| formula | space group | functional | remark | total magnetic moment per atom [μB/atom] |
|---|---|---|---|---|
| CaCd3Sb4O14 | R-3m | r2SCAN+rVV10 | - | 0.00 |
| Th2Tc2CoNiSi4 | Ibam | r2SCAN | - | 0.00 |
| trigonal NaPr9Si6O24S2 | P3 | r2SCAN | 4f moments left out | 0.00 |
| tetragonal Ag4TeSe5 | I4/m | r2SCAN | - | 0.00 |
| orthorhombic In16Sn16O55Se | Cmm2 | r2SCAN | - | 0.00 |
| Sc6Hf2N7 | P-1 | r2SCAN | - | 0.00 |
| rhombohedral HfTiN2 | R-3m | r2SCAN | - | 0.00 |
| ScZrAl19B42 | Pm | r2SCAN | - | 0.00 |
| orthorhombic BaMgTe2 | Fdd2 | r2SCAN+rVV10 | - | 0.00 |
| β-CoGa | - | r2SCAN | - | 0.00 |
| trigonal BaZr27Bi18N18 | P3m1 | r2SCAN | - | 0.00 |
| hexagonal AlTa2N3 | P63/mmc | r2SCAN | - | 0.00 |
| YThCu6Be4 | P6/mmm | r2SCAN | - | 0.00 |
| hexagonal K2BaNi2TeO9 | P63/mmc | r2SCAN+U | - | 0.00 |
| tetragonal Sc5Bi4Te | I4/m | r2SCAN+rVV10 | - | 0.00 |
| orthorhombic AcInN2 | Pna21 | HSE06 | - | 0.00 |